Y-V-Ru compound YV2Ru2 in I4/mmm, No. 139 / DFT-r2SCAN (remark: The state that began with all its spins parallel has lost its moments, and lies 3.1 meV per spin above this order in r2SCAN, which is far less than parallel spins do in the model. So its spins don't follow the model, and none of these values can be relied on) / Néel temperature: 169 K / Curie–Weiss temperature: -32 K / max. magnon speed: 100 km/s / slowest spin-wave velocity vsw: 75 km/s
La-Pd-Au compound La2Pd2Au in P4/mbm, No. 127 / DFT-r2SCAN / Au-site Vzz: 19.8 ×10²¹ V/m² / gold electric field gradient (EFG) asymmetry parameter: 0.00 / magnitude of e²qQ/h at the Au site: 261 MHz / Au NQR frequency ν_NQR (highest line): 131 MHz
LaIr2PdAl4 in R-3m / DFT-r2SCAN / La-site Vzz: -0.56 ×10²¹ V/m² / magnitude of e²qQ/h at the La site: 2.80 MHz / La NQR frequency ν_NQR (highest line): 0.600 MHz / Ir-site Vzz: 3.00 ×10²¹ V/m² / iridium electric field gradient (EFG) asymmetry parameter: 0.00
ordered Sn0.5Ge0.5Te in Pnma, No. 62 / HSE06+SOC / intrinsic Seebeck coefficient along the a axis at 300 K: 515 μV K⁻¹ / intrinsic Seebeck coefficient along the a axis at 600 K: 219 μV K⁻¹ / intrinsic Seebeck coefficient along the a axis at 900 K: 97 μV K⁻¹
Ti-Pd-Au compound TiPd6Au in P4/mmm, No. 123, 197Au Mössbauer effect / DFT-r2SCAN / Au Mössbauer ΔEQ: 0.31 mm/s / Au-site Vzz: 2.91 ×10²¹ V/m² / gold electric field gradient (EFG) asymmetry parameter: 0.00
open-framework Si (Si24), substitutional gallium, 8f site at (0, 0.43, 0.16), most favorable growth conditions for the defect / r2SCAN with HSE06 band edges / defect formation energy of the 0 charge state for EF at the valence band edge: 0.93 eV / defect formation energy of the -1 charge state for EF at the valence band edge: 0.96 eV
BaRuV2O8 in C2/m / r2SCAN shifted to the HSE06 gap / calculated offset of the absorption onset above the band gap: 0.17 eV / direct absorption onset at α = 10 μm⁻¹: 1.70 eV / α_dir(589 nm): 16 per μm / ideal solar conversion efficiency of a 0.5 micron thick PV cell without phonon-assisted absorption: 20.7 %
barium titanium oxide BaTiO3 in Amm2, No. 38, hydrogen at an interstitial site / DD-RSH-CAM (remark: further charges may be stable; By its imaginary polar vibration the perfect crystal would distort at 0 K, and these numbers are for the undistorted form) / (1+/0) thermodynamic transition level below the conduction band edge: 1.28 eV
BaIrGe in P213 / DFT-r2SCAN / Ir-site Vzz: 25.9 ×10²¹ V/m² / iridium electric field gradient (EFG) asymmetry parameter: 0.00
Sr-Ir-In compound Sr2IrIn3 in P63/mmc, No. 194 / DFT-r2SCAN / Ir-site Vzz: -3.70 ×10²¹ V/m² / iridium electric field gradient (EFG) asymmetry parameter: 0.00
nickel iridium sulfide Ni2IrS4 in Imma, No. 74 / DFT-r2SCAN / Ir-site Vzz: -10.9 ×10²¹ V/m² / iridium electric field gradient (EFG) asymmetry parameter: 0.09 / magnitude of e²qQ/h at the Ir site: 214 MHz / Ir NQR frequency ν_NQR (highest line): 107 MHz
nickel arsenide Ni6As in P4/mmm, No. 123 / r2SCAN+SOC / MAE density: -0.20 MJ/m³ / magnetic anisotropy ΔE: -0.052 meV per magnetic atom
bismuth metasilicate (100) [Cmc21] on an InGa3N4(010) [Cm] [wurtzite (11-20)] substrate / r2SCAN+rVV10 with HSE06 band edges (remark: this method missed its lab check) / conduction band lineup (film measured from the substrate): 0.57 eV
K3AuI in P21/m, 197Au Mössbauer spectrum / r2SCAN+rVV10 / Au Mössbauer ΔEQ: 1.70 mm/s / Au-site Vzz: 15.4 ×10²¹ V/m² / gold electric field gradient (EFG) asymmetry parameter: 0.49
V-Ir-Al compound V6IrAl in Amm2, No. 38, 193Ir Mössbauer effect / DFT-r2SCAN / Ir Mössbauer ΔEQ: -0.94 mm/s / Ir-site Vzz: -5.91 ×10²¹ V/m² / iridium electric field gradient (EFG) asymmetry parameter: 0.46
Mn2Co2Ir2AlSi in P-4m2 / r2SCAN+SOC / MAE density: -1.10 MJ/m³ / magnetic anisotropy ΔE: -0.17 meV per magnetic atom